Simulation summary

With SevenNet-0 (machine-learned potential), we obtain for a neutral O vacancy in BaCuO2 (P4/mmm) (32-atom cell, from the pure elements) a defect formation energy of 1.5 eV. Calculations on the Y2Pt(001) surface (Pnma, orthorhombic) (t_film = 17.4 Å) with DFT (r2SCAN) yield a density of electronic states g(E) within roughly 0.4 eV on either side of the Fermi level of 0.905 states/eV per atom. Calculations on the Sc2CrF8(110) surface (C2/m, monoclinic) (t_film = 10.2 Å) with hybrid DFT (HSE06) yield a calculated E_g of 4.1 eV. With rVV10, we obtain for Hf2TaS5Te (Cm, monoclinic) a formation energy per atom of -1.3 eV per atom.